Compound; Symmetry; Method; Imaginary part of the dielectric constant due to interband transitions at 0.5 eV; Imaginary part of the dielectric constant due to interband transitions at 0.75 eV; Imaginary part of the dielectric constant due to interband transitions at 1 eV; Imaginary part of the dielectric constant due to interband transitions at 1.25 eV; Imaginary part of the dielectric constant due to interband transitions at 1.5 eV; Imaginary part of the dielectric constant due to interband transitions at 2 eV
AuLaPdRh; Pmmm, No. 47; r2SCAN meta-GGA; 3.1; 5.8; 9.2; 8.1; 11; 23